DFT results

## Cd2SnAs4 (space group Pnma), (100) surface, ending in As over Cd2SnAs, from the bulk band edges
HSE06 results
ionization potential: 4.98 eV

## diamond-cubic Ge, platinum hopping between interstitial positions, charge state 0
RPA+ on r2SCAN's orbitals results
migration energy Em for 3D transport: 0.47 eV